Task: estimate the r²SCAN result for NASICON-type KZr₂(AsO₄)₃.
Answer: electrons per atom (filled shells, As 4p) 1.1, band centre from the valence band top (filled shells, As 4p) -4.57 eV, electrons per atom (filled shells, O 2p) 5.0 and band centre from the valence band top (filled shells, O 2p) -2.14 eV

Task: estimate the r²SCAN+rVV10 result for Zr₃PTe₃ in P2₁/m, no. 11.
Answer: electrons per atom (filled shells, Te 5p) 4.4 and band centre from the Fermi level (filled shells, Te 5p) -3.20 eV

Q: What does r²SCAN give for BaAu3Al in Immm?
A: The electrons per atom (filled shells, Ba 5p) is 6.0, the band centre from the Fermi level (filled shells, Ba 5p) is -14.06 eV, the electrons per atom (filled shells, Au 5d) is 9.7, the band centre from the Fermi level (filled shells, Au 5d) is -4.72 eV, the electrons per atom (filled shells, Al 3p) is 2.6 and the band centre from the Fermi level (filled shells, Al 3p) is -3.16 eV.

Q: What does r²SCAN give for intermetallic Ba₃Sr₂Ca₄ in C2/m, no. 12?
A: The electrons per atom (filled shells, Ba 5p) is 6.0 and the band centre from the Fermi level (filled shells, Ba 5p) is -14.59 eV.

Task: estimate the r²SCAN result for Ni5Cu2Zn2 in P-1.
Answer: electrons per atom (filled shells, Ni 3d) 8.9, band centre from the Fermi level (filled shells, Ni 3d) -1.79 eV, electrons per atom (filled shells, Cu 3d) 9.8, band centre from the Fermi level (filled shells, Cu 3d) -3.15 eV, electrons per atom (filled shells, Zn 3d) 10 and band centre from the Fermi level (filled shells, Zn 3d) -7.67 eV

Q: What does r²SCAN+rVV10 give for the rubidium barium neptunium telluride Rb₃Ba₂NpTe₆ in C2/m, no. 12?
A: The electrons per atom (filled shells, Rb 4p) is 6.0, the band centre from the valence band top (filled shells, Rb 4p) is -10.72 eV, the electrons per atom (filled shells, Ba 5p) is 6.0, the band centre from the valence band top (filled shells, Ba 5p) is -12.53 eV, the electrons per atom (filled shells, Np 6d) is 2.4 and the electrons per atom (filled shells, Np 5f) is 4.0.

Task: estimate the r²SCAN result for the yttrium copper silicide Y₃Cu₄Si₂ in P6̄2m, no. 189.
Answer: electrons per atom (filled shells, Y 4d) 2.3, band centre from the Fermi level (filled shells, Y 4d) -2.23 eV, electrons per atom (filled shells, Cu 3d) 9.7, band centre from the Fermi level (filled shells, Cu 3d) -2.93 eV, electrons per atom (filled shells, Si 3p) 3.3 and band centre from the Fermi level (filled shells, Si 3p) -2.25 eV

Task: estimate the r²SCAN result for TiTaSi₂Sb₂ in P4mm, no. 99.
Answer: electrons per atom (filled shells, Ti 3d) 3.1, band centre from the Fermi level (filled shells, Ti 3d) -1.76 eV, electrons per atom (filled shells, Ta 5d) 4.3, band centre from the Fermi level (filled shells, Ta 5d) -2.70 eV, electrons per atom (filled shells, Si 3p) 2.8 and band centre from the Fermi level (filled shells, Si 3p) -3.91 eV

Q: What does r²SCAN+rVV10 give for the sodium strontium osmium chloride Na₂SrOsCl₈ in P2/m, no. 10?
A: The electrons per atom (filled shells, Os 5d) is 6.0, the band centre from the valence band top (filled shells, Os 5d) is -3.32 eV, the electrons per atom (filled shells, Cl 3p) is 5.5 and the band centre from the valence band top (filled shells, Cl 3p) is -2.66 eV.

Task: estimate the r²SCAN result for intermetallic LaIrZn in Pnma, no. 62.
Answer: electrons per atom (filled shells, Zn 3d) 10 and band centre from the Fermi level (filled shells, Zn 3d) -7.15 eV

Q: What does r²SCAN give for intermetallic CaCu₂Ga₃ in P6/mmm, no. 191?
A: The electrons per atom (filled shells, Cu 3d) is 9.7, the band centre from the Fermi level (filled shells, Cu 3d) is -3.59 eV, the electrons per atom (filled shells, Ga 4s) is 1.1, the band centre from the Fermi level (filled shells, Ga 4s) is -6.95 eV, the electrons per atom (filled shells, Ga 4p) is 2.7 and the band centre from the Fermi level (filled shells, Ga 4p) is -3.52 eV.

Q: What does r²SCAN give for the zirconium rhodium arsenide ZrRh₅As in P4/mmm, no. 123?
A: The electrons per atom (filled shells, Zr 4d) is 2.9, the band centre from the Fermi level (filled shells, Zr 4d) is -2.66 eV, the electrons per atom (filled shells, Rh 4d) is 8.2, the band centre from the Fermi level (filled shells, Rh 4d) is -2.48 eV, the electrons per atom (filled shells, As 4s) is 1.5 and the band centre from the Fermi level (filled shells, As 4s) is -12.50 eV.

Task: estimate the r²SCAN+U result for Rb₄CuSi₂O₇ in P1̄, no. 2.
Answer: electrons per atom (filled shells, Rb 4p) 6.0, band centre from the valence band top (filled shells, Rb 4p) -9.89 eV, electrons per atom (filled shells, Cu 3d) 9.3, band centre from the valence band top (filled shells, Cu 3d) -3.63 eV, electrons per atom (filled shells, Si 3p) 0.9 and band centre from the valence band top (filled shells, Si 3p) -4.29 eV

Q: What does r²SCAN+U give for Mg3Cr2Si3O12 in Ia-3d?
A: The electrons per atom (filled shells, Cr 3d) is 4.1, the band centre from the valence band top (filled shells, Cr 3d) is -2.12 eV, the electrons per atom (filled shells, Si 3p) is 0.9, the band centre from the valence band top (filled shells, Si 3p) is -5.32 eV, the electrons per atom (filled shells, O 2p) is 5.2 and the band centre from the valence band top (filled shells, O 2p) is -3.71 eV.

Task: estimate the r²SCAN+rVV10 result for Ba6Sb2N in Cmce.
Answer: electrons per atom (filled shells, N 2p) 4.7 and band centre from the Fermi level (filled shells, N 2p) -2.09 eV

Task: estimate the r²SCAN result for intermetallic CoRh₂Pt₆ in C2/m, no. 12.
Answer: electrons per atom (filled shells, Co 3d) 7.6, band centre from the Fermi level (filled shells, Co 3d) -2.78 eV, electrons per atom (filled shells, Rh 4d) 8.2, band centre from the Fermi level (filled shells, Rh 4d) -2.79 eV, electrons per atom (filled shells, Pt 5d) 8.9 and band centre from the Fermi level (filled shells, Pt 5d) -3.63 eV

Task: estimate the r²SCAN+rVV10 result for KYGeCl₆ in P3̄1c, no. 163.
Answer: electrons per atom (filled shells, K 3p) 6.0, band centre from the valence band top (filled shells, K 3p) -11.98 eV, electrons per atom (filled shells, Y 4d) 1.6, electrons per atom (filled shells, Ge 4s) 2.0, band centre from the valence band top (filled shells, Ge 4s) -5.23 eV and electrons per atom (filled shells, Ge 4p) 1.4

Q: What does r²SCAN give for intermetallic Y₂CoRhZn in Imm2, no. 44?
A: The electrons per atom (filled shells, Zn 3d) is 9.9 and the band centre from the Fermi level (filled shells, Zn 3d) is -7.19 eV.

Q: What does r²SCAN give for the rubidium thorium uranium nitride Rb₂ThUN₄ in P2/m, no. 10?
A: The electrons per atom (filled shells, Rb 4p) is 5.9, the band centre from the valence band top (filled shells, Rb 4p) is -11.97 eV, the electrons per atom (filled shells, Th 6d) is 1.8, the band centre from the valence band top (filled shells, Th 6d) is -2.33 eV, the electrons per atom (filled shells, Th 5f) is 0.7 and the band centre from the valence band top (filled shells, Th 5f) is -1.31 eV.

Task: estimate the r²SCAN result for intermetallic La₈CuAl₂ in C2/m, no. 12.
Answer: electrons per atom (filled shells, La 5d) 2.3, band centre from the Fermi level (filled shells, La 5d) -1.27 eV, electrons per atom (filled shells, La 4f) 0.1, band centre from the Fermi level (filled shells, La 4f) -0.88 eV, electrons per atom (filled shells, Cu 3d) 9.6 and band centre from the Fermi level (filled shells, Cu 3d) -3.27 eV

Q: What does r²SCAN+rVV10 give for the lanthanum ytterbium selenide La₂YbSe₄ in I4̄2d, no. 122?
A: The electrons per atom (filled shells, Se 4p) is 4.5 and the band centre from the valence band top (filled shells, Se 4p) is -3.72 eV.

Q: What does r²SCAN give for the platinum boride Pt₆B in C2/c, no. 15?
A: The electrons per atom (filled shells, Pt 5d) is 9.0, the band centre from the Fermi level (filled shells, Pt 5d) is -3.25 eV, the electrons per atom (filled shells, B 2p) is 2.4 and the band centre from the Fermi level (filled shells, B 2p) is -6.06 eV.

Task: estimate the r²SCAN result for SnNbSe2 in P63/mmc.
Answer: electrons per atom (filled shells, Sn 5s) 1.7, band centre from the Fermi level (filled shells, Sn 5s) -6.53 eV, electrons per atom (filled shells, Sn 5p) 2.1, band centre from the Fermi level (filled shells, Sn 5p) -3.10 eV, electrons per atom (filled shells, Nb 4d) 4.3 and band centre from the Fermi level (filled shells, Nb 4d) -2.66 eV

Q: What does r²SCAN give for Co2Te5 in C2/c?
A: The electrons per atom (filled shells, Co 3d) is 8.0, the band centre from the Fermi level (filled shells, Co 3d) is -2.05 eV, the electrons per atom (filled shells, Te 5s) is 1.9, the band centre from the Fermi level (filled shells, Te 5s) is -11.87 eV, the electrons per atom (filled shells, Te 5p) is 4.1 and the band centre from the Fermi level (filled shells, Te 5p) is -3.71 eV.